First-principles data

With DFT (r2SCAN), we obtain for interstitial Cu diffusion in zirconium disilicide (Cmcm, #63) (unit cell chosen so that c < a < b) a Q$_{Bader}$(Cu), lowest-energy state of -0.81 e, a μ(Cu) in the lowest-energy state of 0 Bohr magnetons, a relaxation volume in the lowest-energy state of 11.1 Å³, a d$_{min}$(Cu-Si) in the lowest-energy configuration of 2.27 Å and a d$_{min}$(Cu-Zr) in the lowest-energy configuration of 2.92 Å.
With DFT (r2SCAN), we obtain for a Cu atom occupying a Si lattice site in dipalladium silicide (P$\bar{6}$2m, #189) (energetically preferred site among the inequivalent ones) a partial charge on copper from Bader analysis of 0.14 e, a magnetic moment on the Cu atom of 0 Bohr magnetons, a V$_{rel}$ of 3.2 Å³, a minimum Cu-Pd distance of 2.51 Å and a minimum Cu-Si distance of 2.51 Å.